Calculated properties

Q: What does r2SCAN give for Rb4TeSSe4 (space group Cm)?
A: The direction-averaged hole mass m_h (harmonic mean) is 2.090 m₀, the shear modulus (VRH average) is 8.44 GPa, the Young's modulus E in the Hill approximation is 21.32 GPa, the ΔH_mix relative to Rb2TeSe2 (Cmc21) and Rb2SSe2 (Cmc21) is 2.614 meV/atom, the Poisson's ratio from the Hill-averaged bulk and shear moduli is 0.263 and the v_L (polycrystal) is 2.606 km/s.

Q: What does SCAN+rVV10 give for AuIr3Ca2Ge4 (space group P-4m2)?
A: The D(E) averaged from about 0.4 eV below to about 0.4 eV above E_F is 0.523 states/eV per atom.

Task: estimate the r2SCAN result for the neutral point defect v(Sc) (next to 4 Pt, 5 Sc and 3 Sn) in SnPtSc2 (space group P2_1/m) (32-atom cell).
Answer: mean radial displacement of the defect's first coordination shell (positive outward) -0.069 Å and displacement d_max of the most displaced host atom 0.261 Å

Q: What does revPBE0 give for Cu2ZnGeTe4 (space group I-42m)?
A: The calculated occupied-unoccupied gap is 1.042 eV.

Task: estimate the HISS+SOC result for the (11-20) surface of KBiSeTe (space group R3m) (4.4 Å film).
Answer: calculated bandgap 2.03 eV

Q: What does r2SCAN give for the point defect Ti(Hf) (site 2 of 3) in NbTa2Hf3C6 (space group P3m1) (1 in 9)?
A: The D(E) averaged from about 0.4 eV below to about 0.4 eV above E_F is 0.240 states/eV per atom.

Task: estimate the mTASK result for the neutral point defect Mg(i) in MnMg3N3 (space group P-3) (42-atom cell).
Answer: cell spin magnetic moment 0.000 Bohr magnetons and max. atomic spin moment m_s 2.559 Bohr magnetons

Task: estimate the r2SCAN result for the (10-10) surface of LaCuGa (space group P-62m) (6.1 Å film).
Answer: average nearest-neighbor distance 2.723 Å, distance between the top and bottom atomic planes of the slab 4.919 Å and shortest interatomic distance 2.654 Å